HSE12s run on Ca2MgInO [P4/mmm] (remark: doubtful: it includes the strain energy of another functional's geometry) finished: mixing energy relative to Ca3InO and Mg3InO in the Pm-3m structure = -11.57 meV/atom